Task: estimate the HSE06 ΔSCF on r²SCAN+rVV10 geometries result for a C atom (bonded to N and 3 C; C-N 1.50 Å, C-C 1.53 Å) of intact adsorbed W(NtBu)2(NMe2)2 on pristine β-Si₃N₄(0001) (at a coverage of 0.67/nm²) (remark: not checked against measurements; the surface is metastable, as it has a lower form; partly dissociated, with a bond stretched by over 18%).
Answer: core-level C 1s binding-energy shift (relative to C bonded to N and 3 C in gaseous W(NtBu)2(NMe2)2) 0.43 eV

Task: estimate the HSE06 result for interstitial molecular O₂ in amorphous indium gallium oxide (In:Ga = 1:5) (for EF at the CB minimum and a reservoir of O₂ gas, at the edge of a void where it settles at charge 0 as triplet O₂ with a 2.55 Å O–In bond, the remaining O having zero metal coordination) (remark: a learned potential made the glass; not checked against measurements, and a related check on crystals missed; without dispersion; one site in one model; includes a lasting rearrangement of the glass).
Answer: defect formation energy, q = 0 1.51 eV

Q: What does ωB97M-V/SMD//B3LYP-D4 with no outer waters give for [Ti(C₃H₂O₄)₂(OH)₂]²⁻ dissolved in water (octahedral, singlet, ligand bound by 4 carboxyl O; ligand, in any protonation state: malonate)?
A: The partial charge on Ti from IAO population analysis is 1.46 e, the mean intrinsic atomic orbital charge per malonate ligand is -1.36 e, the mean IAO charge of the hydroxo ligands is -0.37 e and the IAO charge on the most positive H is 0.407 e.

Task: estimate the r2SCAN result for wurtzite Al₀.₇₅Sc₀.₂₅N doped with Hf (6.25% of cation sites), charge-compensated by cation vacancies (2.08% of cation sites) (ε = 0% (biaxial), (0001) film, Al₃₂Sc₁₂Hf₃N₄₈ SQS supercell, collective wurtzite-to-wurtzite inversion via the layered-hexagonal geometry) (remark: not checked against measurements).
Answer: ferroelectric switching barrier 207.7 meV per formula unit, total energy change on polarization reversal with the dopant configuration frozen 9.0 meV per formula unit and spontaneous polarisation along c, taken as half the switched charge 102.6 μC cm⁻²

Q: What does r²SCAN+rVV10 give for a single Sb adatom on Nb(110) (remark: this method missed its lab check on barriers)?
A: The surface migration energy by the hopping mechanism, easiest direction is 0.376 eV.

Task: estimate the r²SCAN with semicore states result for an O atom (bonded to 4 In at 2.13 to 2.46 Å) in In₂O₃ in the amorphous phase (sample 7, generated by quenching, no defect introduced) (remark: such values missed their lab check; a learned potential made the glass; the sign means little, as η is near 1).
Answer: nuclear quadrupole coupling constant C_Q of ¹⁷O -2.15 MHz

Q: What does HSE06 give for substitutional copper on the titanium site in rutile (TiO₂) (M_tot = 1 μ_B at q = -2, M_tot = 0 μ_B at q = -3) (remark: depends on the cell's size; such energies were too low in their lab check)?
A: The vertical absorption energy for exciting an electron from the defect at charge -3 to the conduction band is 1.29 eV.

Task: estimate the DD-PBE0 on HSE06 geometries result for Mg on Al's site next to Zn on Al's site in alpha-Al2O3 in R-3c (charge 0, spin 1, about C1 symmetry, nucleus: Mg with 6 O at 1.93 to 2.07 Å, part of the defect, 1.99 Å from the atom with the most spin).
Answer: CQ(²⁵Mg) -4.82 MHz and integrated spin magnetization in the atom's Voronoi volume -0.004 electrons

Q: What does PBEsol give for the band of the Ru-C stretch of CH bonded to two C and Ru (mixed with the antisymmetric Hf-O stretch of O bonded to three Hf and Ru; symmetric Hf-O stretch of O bonded to two Hf and Ru; one mode per cell) at the reacting site after the step O-H* + RuCp2 → O-Ru(C5H5)* + CpH on hydroxylated monoclinic HfO2(-111), with 2.3 terminal OH and 2.3 bridging OH per nm² (1.3 nm² cell) (remark: not checked against measurements; the product may have lower forms; less sure, as it couples to atoms that were held; rough, from few k-points)?
A: The infrared intensity per cell, sum of the two in-plane polarizations is 130 km/mol.

Q: What does rev-vdW-DF2//r²SCAN+rVV10 give for the etch step Cl2(g) → Cl (on 1 S) + Cl (on 1 Zn) (Cl2 breaking its Cl-Cl bond) on adsorbate-free zinc-blende ZnS(110) surface (A = 1.22 nm² per surface cell) (remark: not checked against measurements)?
A: The adsorption energy of the unreacted molecule (negative = exothermic) is -0.41 eV and the reaction energy with the separated reactants as the zero of energy is -0.88 eV.

Task: estimate the LAK on r²SCAN geometries result for InAlP2 (P-4m2) with Ge on 12.5% of the Al sites (1.4×10²¹ cm⁻³) (ordered alloy, periodic array of neutral dopants, at the undoped r2SCAN lattice, no spin-orbit coupling) (remark: not checked against measurements).
Answer: magnetic moment per dopant atom 0.99 Bohr magnetons, magnetisation projected onto the Ge atom 0.20 Bohr magnetons and mag. moment on the atoms bonded to Ge 0.31 Bohr magnetons

Task: estimate the ωB97M-V/C-PCM//B3LYP-D4 result for the aqueous cleavage of the Si-O bond of SiF3-OSiH3 (a cluster model of SiO2) by acetic acid (3 further explicit waters, etchant at 1 mol/L, associative path) (remark: this method missed its lab check; the change with temperature is unreliable).
Answer: log10 of the reaction rate per bond in 1/s from the Eyring equation at 80 °C with 1 M etchant 2.8

Q: What does PBE0-D3(BJ)/SMD//B3LYP-D4 give for Si–N bond cleavage in SiF₃-NHSiH₃ (silicon nitride cluster model) via acid hydrolysis with aqueous H₃O⁺ (6 added explicit waters, c(etchant) = 1 mol/L, along the associative path) (remark: this method missed its lab check)?
A: The reactant-complex free energy at 25 °C, referenced to the free reactants is 28.2 kJ mol⁻¹, the relative Gibbs energy of TS1 (Si-O formation, 25 °C, separated reactants taken as zero) is 38.6 kJ mol⁻¹, the Gibbs energy change from the separated reactants to the first intermediate (adduct) at 25 °C is 21.7 kJ mol⁻¹, the G(TS2) − G(separated reactants) for H transfer at 25 °C is 23.4 kJ mol⁻¹, the second-intermediate free energy referenced to the free reactants (adduct, 25 °C) is 18.3 kJ mol⁻¹ and the ΔG(TS3, H transfer) vs. separated reactants at 25 °C is 17.6 kJ mol⁻¹.

Q: What does r²SCAN+rVV10 give for initially bare Ag(111), after adsorbing 4.6 O per nm² (0.86 nm² cell) (remark: a rebuilt layer, which a real surface needn't reach)?
A: The total number of ruptured back bonds in the cell is 3.

Q: What does HSE06 give for the vacancy–nitrogen complex (V_O–N_O) in β-Ga₂O₃ (O sites: CN = 4 to Ga, d_avg = 2.01 Å, and CN = 4 to Ga, d_avg = 2.01 Å, M = 1 μB (q = +2), 0 μB (q = +1), metastable at q = +2) (remark: the host also self-traps holes; such barriers missed their lab check, and real ones can be far lower)?
A: The height of the crossing point above the initial-state minimum in the configuration coordinate diagram, hole capture at q = +1 is 0.02 eV and the Marcus hole-capture barrier, q = +1 is 0.03 eV.

Task: estimate the DD-r²SCAN result for the niobium–calcium complex (Nb_Zr–Ca_Zr) in baddeleyite (ZrO₂) (most favourable atomic arrangement for each defect charge) (remark: the supercell may bias an open shell's anisotropy; not checked against measurements).
Answer: biaxial strain coefficient of the formation energy ((001) plane, tensile strain positive) in charge state -2, Fermi energy at the valence-band maximum -174 meV/% and strain derivative of the defect formation energy under uniaxial tension along [100], charge state -2, Fermi level at the VBM -118 meV/%

Q: What does r²SCAN molecular dynamics give for one impact of a neutral 15 eV Ar atom on monolayer WS₂ (θin = 0°, aimed 0.1 Å from the topmost atom, here S, along a line 0.10 Å from S in the top level and 1.73 Å from W 1.6 Å below the top level, surface at 0 K, depth below the host's top atom, negative if above) (remark: one trajectory, not a mean)?
A: The projectile dNN (t = 81.5 fs) is 2.44 angstrom, the projectile dNN (t = 96.8 fs) is 2.97 angstrom and the projectile dNN (t = 110.6 fs) is 3.74 angstrom.

Q: What does r²SCAN on r²SCAN+rVV10 geometries give for a C atom (in C4H10O3P; bonded to 2 H and 2 C; one of 2 alike) of reacted BuPO3H2 (split into C4H10O3P (on Mo) and H (on O)) on Mo(110)-(2×1)-O (θ = 1/2, 3-fold hollow sites) (at a coverage of 0.55/nm²) (remark: other products may be lower)?
A: The Q_Bader of C (ground state) is 0.05 e, the final-state Bader charge of C, including the core-hole charge is -1.06 e, the change in adsorbate Bader electron population from the ground state to the core-hole state (overestimates electron transfer) is 0.17 and the difference between the highest and lowest initial-state C 1s shifts of like atoms is 0.26 eV.

Task: estimate the DD-PBE0 on HSE06 geometries result for the gallium–fluorine complex (Ga_Hf–F_O) in ordered Hf₀.₅Zr₀.₅O₂ in No. 7 (polar orthorhombic phase, Hf and Zr in alternate (001) planes, charge -1, spin 1/2, on the O site with 2 Hf and 1 Zr at a mean 2.11 Å, about C1 symmetry, nucleus: Hf with 7 O at 2.04 to 2.26 Å, 3.5 Å from the atom with the most spin) (remark: this charge is never the stable one).
Answer: integrated spin magnetization in the atom's Voronoi volume 0.006 electrons

Q: What does optB88-vdW on rev-vdW-DF2 geometries give for an ordered monolayer of the thiol C7H8S (R-SH → RS* + ½ H2, R = benzyl) on bare Al(111) substrate (coverage 4.84 molecules nm⁻², 2 per surface cell) (remark: not checked against measurements; noisy by about 0.05 eV)?
A: The bare-substrate work function is 4.23 eV.

Q: What does harmonic transition-state theory on optB88-vdW//rev-vdW-DF2 give for the elementary step SiH₂I₂* → SiHI₂* + H* on the Cl-precovered (8.9 per nm²) Si-terminated IrSi(011) surface, axes b < a < c (lateral cell area: 1.57 nm²) (remark: the same calculation in rev-vdW-DF2 missed its lab check on clean surfaces' barriers; it may split as it lands; only an estimate, as no saddle converged)?
A: The base-10 logarithm of the forward reaction rate constant in s⁻¹ at 200 °C is 0.7, the base-10 logarithm of the forward reaction rate constant in s⁻¹ at 300 °C is 2.6 and the base-10 logarithm of the forward reaction rate constant in s⁻¹ at 400 °C is 4.0.

Q: What does PBEsol with a finer k-mesh on r²SCAN+rVV10 geometries give for a short-circuited TiN(111)/Hf₀.₅Zr₀.₅O₂(001)/TiN(111) capacitor with a polar Pca2_1 film and N-terminated electrodes (NaCl-type TiN strained onto a cation-ordered film of 10 cation planes, sharp-interface monodomain model, polarization relative to the cubic CaF₂-type structure) (remark: the same calculation in r2SCAN+rVV10 missed its lab check; an electrode reconstructed; includes any change in the interface's bonding)?
A: The switching-induced shift of the electron injection barrier (P away from minus toward the electrode) is -1.54 eV.

Task: estimate the LAK with a full core hole on r²SCAN geometries result for an O atom (neighbours Ga at 1.87 Å (which has 4 O), Ga at 1.91 Å (4 O), Zn at 2.00 Å (4 O), Zn at 2.38 Å (5 O)) in non-crystalline Ga-Zn oxide of metal composition Ga:Zn = 1:2 (quenched sample no. 2, free of defects, convolved with a 1 eV broadening function, energies calibrated on the observed peak of ZnO) (remark: such values missed their lab check; a learned potential made the glass).
Answer: E_onset (O K-edge, σ = 0.25 Mb) 532.70 eV, O K-edge XAS intensity-weighted average energy (IWAE, 528–548 eV) 538.59 eV, position of the 1st of 2 absorption peaks at the O K edge 534.8 eV and O K-edge XAS peak position (peak 2 of 2) 536.8 eV

Q: What does r²SCAN+rVV10 give for a surface Rh atom (bonded to 9 Rh, and to O of the adsorbate; level with the adsorbate-free surface's top heavy atom; one of 3 alike) beside the adsorbed product of the step H2O → OH* + H* (H2O dissociates at a bond to H) on bare Rh(111) (coverage 1.01 per nm²) (remark: the product may have lower forms)?
A: The shortest Rh–Rh bond length is 2.61 angstrom, the d_max(Rh–Rh) is 2.75 angstrom and the d(Rh–O_ads) is 2.14 angstrom.

Task: estimate the PBEsol result for ZnO in No. 186 (B4 structure, uniaxial strain εzz with z ⊥ (11-20), εxx = εyy = 0).
Answer: true stress at 18% tensile strain 25.3 GPa

Q: What does HISS give for an interstitial ruthenium atom in 4H-SiC in No. 186 (spin state with total moment 1 μB for defect charge +1 and 0 μB for defect charge 0, metastable form of the defect at charge 0) (remark: one charge is never the lowest (negative U))?
A: The ΔQ in the one-dimensional configuration coordinate diagram (+1/0) is 3.25 amu^½ Å and the maximum ionic displacement between the +1 and 0 charge states is 0.28 angstrom.

Q: What does G0W0@ωB97X-D3(BJ)//ωB97X-D3(BJ) give for gaseous SiMe(NH2)3 (name: triamino(methyl)silane) (remark: not checked against measurements)?
A: The vertical ionization energy from occupied level 12 (counted from the HOMO, degenerate levels as one) is 22.2 eV, the vertical ionization energy from occupied level 13 (counted from the HOMO, degenerate levels as one) is 26.1 eV and the vertical ionization energy from occupied level 14 (counted from the HOMO, degenerate levels as one) is 26.9 eV.

Task: estimate the ωB97X-D3(BJ) result for the transition state for the gas-phase ligand-exchange reaction Pt(CH₃)₂(CO)₂ + AlH₃ → PtH(CH₃)(CO)₂ + AlH₂(CH₃) (on the singlet potential energy surface).
Answer: imag. freq. (abs. value) 70 1/cm, length of the extra platinum-aluminum bond connecting the two reaction partners 2.67 angstrom, Pt-Al Mayer bond order (extra bond between the reactants) 0.26 and overall charge on the first reactant's atoms by Hirshfeld (stockholder) partitioning 0.24 e

Q: What does HSE06 + transition-state theory with a kT/h prefactor give for near-interface oxygen vacancy in a-La₂O₃/a-SiO₂ (1.2 Å into the amorphous SiO2 from interface 1, total charge 0, reaction: Si-Si + H2 → Si-H + H-Si) (remark: one path at one site in one model; may include a change elsewhere in the stack; not checked against measurements)?
A: The log10(kf/s⁻¹) with zero-point energy correction at 125 °C is -15.5, the log10(kf/s⁻¹) with zero-point energy correction at 400 °C is -3.6, the log10(k_rev/s⁻¹) with zero-point energy correction at 125 °C is -19.5 and the log10(k_rev/s⁻¹) with zero-point energy correction at 400 °C is -6.0.

Q: What does r2SCAN give for a Ge dangling bond bonded to two Si atoms and one Ge atom near the interface between SiO₂ and fully relaxed Si₀.₅Ge₀.₅(001) (0.9 Å into the Si0.5Ge0.5 from interface 1, total charge 0, reaction: Ge-H + H′2 → Ge-H′ + HH′) (remark: one path at one site in one model; the same calculation in HSE06 missed its lab check)?
A: The energy of the initial state with respect to a lone neutral passivated site and a free H₂ molecule is 0.00 eV and the FS energy vs. lone neutral passivated center and H₂(g) is 0.00 eV.

Task: estimate the r²SCAN on HSE06 geometries result for the carbon–arsenic complex (Cᵢ–As_C) in C in No. 227 (charge 0, spin 1/2, about Cs symmetry, nucleus: C with 3 C at 1.33 to 1.40 Å, part of the defect and with the most spin) (remark: its atoms moved far from the named sites).
Answer: integrated spin magnetization in the atom's Voronoi volume 0.665 electrons

Q: What does binary-encounter-Bethe (BEB) theory on G0W0 levels//ωB97X-D3(BJ) give for gaseous ZrCl4 (name: zirconium tetrachloride) (remark: not checked against measurements)?
A: The maximum of the total ionization cross section σ_ion(E) for electron collisions is 17.3 Å² and the electron energy at the peak of the ionisation cross section is 70 eV.